Computed values

| formula | symmetry | system | functional | remark | bulk modulus [GPa] | observed |
|---|---|---|---|---|---|---|
| trigonal In<sub>3</sub>PAs<sub>2</sub> | P3m1 | - | LDA | - | 63 | - |
| rhombohedral ScIn<sub>2</sub>GaO<sub>6</sub> | R3 | - | MACE-MPA-0 (machine-learned potential) | - | 159 | - |
| wurtzite CdTe | - | - | r²SCAN+D3(BJ) | - | 42 | CdTe (cubic ZnS type, F-43m): bulk modulus 42 GPa (mean cation polyhedral modulus, equals crystal's by symmetry) |
| hexagonal WSi<sub>2</sub> | P6<sub>2</sub>22 | - | PBEsol | - | 235 | WSi2 (I4/mmm): bulk modulus 222 GPa |
| trigonal MgSnN<sub>2</sub> | P3m1 | - | PBE | - | 114 | - |
| TiGeO4 | Cmmm | on the lattice of SnGeO4 | rigid-ion Morse (force field) | - | 178 | - |
| ZrMoS4 | P-6m2 | - | GFN1-xTB (tight binding) | doubtful: it relaxed to a cell whose proportions differ from the given one's by over 8% | 52 | - |
| cubic PdCd<sub>3</sub> | Pm-3m | - | PBE | - | 81 | - |